Computed values

Compound; Space group; Theory; E_f [eV atom⁻¹]
LiAsSe2; Cc; r2SCAN; -0.64
K3CrMn2P3; Cmme; r2SCAN; -0.61